DFT results

(0001)-oriented 4H-Ge surface, film thickness: 20.0 Å, termination: H; PBE; surface energy γ relative to the bulk crystal and gas-phase H2 0.259 J/m2
(11-20)-oriented wurtzite SiC surface, film thickness: 7.7 Å, termination: H; BLYP+D3 (remark: doubtful: it includes the strain energy of another functional's geometry); surface energy γ relative to the bulk crystal and gas-phase H2 -0.021 J/m2
(11-20)-oriented rhombohedral ordered Si0.5Ge0.5 surface (R-3m), film thickness: 5.9 Å, termination: H; PBE; surface energy γ relative to the bulk crystal and gas-phase H2 0.230 J/m2